DFT results

HfO<sub>2</sub>(-111) (monoclinic, hydroxylated, 2.3 terminal OH nm⁻² + 2.3 bridging OH nm⁻²), surface O atom (bonded to 3 Hf, and to Zr of the adsorbate; 1.5 Å below the adsorbate-free surface's top heavy atom) beside the adsorbed product of the step O-H* + O-Zr(C5H5)(NMe2)2* → (O)2Zr(C5H5)(NMe2)* + HNMe2 (earlier: ZrCp(NMe2)3 binds at O-H and loses NMe2 as HNMe2), adsorbed at a surface density of 0.76 × 10¹⁴ per cm² | r2SCAN ΔSCF on r2SCAN+rVV10 geometries (remark: its lab check passed, but had no case like this; the product may have lower forms) | O 1s binding energy (referenced to the vacuum level of the adsorbate-free surface, calibrated to one measured line) 535.22 eV | O 1s chemical shift referenced to the substrate's own O 1s line 0.02 eV | ΔBE_initial(O 1s) vs. substrate peak 0.04 eV | O 1s core-level shift from the substrate line (final-state part only) -0.02 eV